Q: What does RPBE+D3(BJ) give for Sn3S2Se4 in P3m1?
A: The calculated largest eigenvalue gap in the neighborhood of the Fermi level is 0.610 eV and the calculated highest occupied to lowest unoccupied eigenvalue gap is 0.610 eV.

Q: What does GGA-PBEsol give for a neutral Ti vacancy (site 1 of 2) in BaSr2Ti3O9 in P4/mmm, #123 (30-atom supercell) (remark: doubtful: the moment doesn't fit the electron count, so bands are partly filled on this k-mesh)?
A: The total magnetic moment per cell is 3.744 μ_B and the maximum atom-resolved spin moment is 0.474 μ_B.

Q: What does r²SCAN give for a neutral Sb vacancy (site 2 of 3) in Al6PAs2Sb3 in P3m1, #156 (48-atom supercell)?
A: The calculated highest occupied to lowest unoccupied eigenvalue gap is 0.000 eV.

Task: estimate the GGA-PBE result for N-site S in Ti2CN in Pmmn, #59 (site fraction 1/8).
Answer: density of states N(E) averaged over approximately EF ± 0.4 eV 0.319 states/eV per atom